## a single Ru adatom at a B step (with a triangular microfacet), with W in every third site of its edge, of Ru(0001)
r2SCAN+rVV10 results
remark: this method missed its lab check on barriers; the slab's magnetism may be an artefact; the added element's arrangement is assumed
downhill exchange barrier at the step, from the upper edge: 0.840 eV

## adsorbed Cu monomer at a type-B step (triangular microfacet) on Co(0001)
RPBE results
remark: the same calculation in r2SCAN+rVV10 missed its lab check on barriers; a lower route may have been missed
downhill exchange barrier at the step, from the upper edge: 0.438 eV

## single Ir adatom at a B-type step on Ir(111) with Ti in every other edge site
r2SCAN+rVV10 results
remark: this method missed its lab check on barriers; the adatom is metastable, as it's lower once it enters or rearranges the surface; the program warned about an electronic state; the added element's arrangement is assumed
downhill exchange barrier at the step, from the upper edge: 0.097 eV
Ehrlich-Schwoebel (ES) barrier, exchange mechanism, as descent saddle minus terrace saddle: -0.767 eV

## Mo/Mo(110), single adatom at a close-packed step with alternating Mo and Ge edge atoms
r2SCAN+rVV10 results
remark: this method missed its lab check on barriers; the adatom is metastable, as it's lower once it enters or rearranges the surface; a lower route may have been missed; the slab's magnetism may be an artefact; the added element's arrangement is assumed
downhill exchange barrier at the step, from the upper edge: 0.511 eV